crystal & symmetry & functional & remark & result \\
\hline
BaSrMgSbAs & Cmc21 & r²SCAN and r²SCAN+rVV10 & signs depend on the cell's orientation & r33^ion -2.40 pm/V; r23^ion 0.89 pm/V; r42^ion 0.37 pm/V; r13^ion -0.13 pm/V; r51^ion -0.30 pm/V \\
Ba2OS & Pmn21 & r²SCAN and r²SCAN+rVV10 & signs depend on the cell's orientation & r33^ion 3.29 pm/V; r51^ion -4.64 pm/V; r42^ion -3.25 pm/V; r13^ion -2.84 pm/V; r23^ion -1.70 pm/V \\
YBiSe3 & R3m & r²SCAN and r²SCAN+rVV10 & signs depend on the cell's orientation & r33^ion 9.46 pm/V; r22^ion -5.91 pm/V; r51^ion -5.30 pm/V; r13^ion 1.34 pm/V \\
PtGeS & Pca21 & r²SCAN & signs depend on the cell's orientation & r33^ion -0.38 pm/V; r51^ion -0.04 pm/V; r42^ion -0.02 pm/V; r13^ion 0.18 pm/V; r23^ion 0.38 pm/V \\